WCuSe2 (P6_3mc, no. 186) by DFT-r2SCAN => density ρ 9.393 g/cm3, mean nearest-neighbor separation 2.465 Å, lattice parameter a 3.306 Å, cell parameter along the c axis 15.14 Å, average of the 7 shortest interatomic distances from the W site 2.671 Å
Sr4PBiO (I4mm, no. 107) by DD-r²SCANH => calculated band-gap energy 2.11 eV
Ba4Mg2AgAuSn4 (Imm2) by DFT-HSE06 => calculated band-gap energy 0.00 eV
RhNiAg4 (Pmmm, no. 47) by DFT-HSE06 => total magnetic moment per atom 0.32 μ_B/atom
CaFe2SiP (I4mm) by r²SCAN-L => enthalpy of formation -0.60 eV per atom
TaPt (R-3m, no. 166) by DFT-PBEsol => atomic volume 16.1 Å^3/atom
Cs2ZnF4 (I4/mmm) by PET-MAD-S 1.6 (machine-learned potential) => frequency of the lowest Γ-point optical mode (negative values denote imaginary frequencies) 63.48 cm⁻¹, isotropic average of the lattice thermal conductivity tensor at 300 K 1.677 W/(m K), lattice thermal conductivity κ⊥ (normal to c) at 300 K 2.076 W/(m K), c-axis component of the lattice thermal conductivity tensor at 300 K 0.879 W/(m K), directionally averaged lattice thermal conductivity at 300 K without isotope scattering 1.678 W/(m K)
MnHgSe2 (R-3m, no. 166) by DFT-r2SCAN (remark: without LO-TO splitting) => highest optical phonon frequency at Γ 300 cm⁻¹
ordered In0.25Ga0.25Al0.5Sb0.5As0.5 (Cm, no. 8) by optB88-vdW => near-Fermi-level density of states (DOS, window half-width ≈ 0.4 eV) 0.442 states/eV per atom
Cs2ZnO2 (Ibam, no. 72) by DFT-r2SCAN => calculated min. direct gap 2.616 eV
Cs3KAuI2Cl (Pm, no. 6) by AK13 (remark: doubtful) => average electron effective mass 1.34 m_e
Te2Se (P6_3mc, no. 186) by r²SCAN+D3(BJ) (remark: without LO-TO splitting) => highest optical phonon frequency at Γ 204 cm⁻¹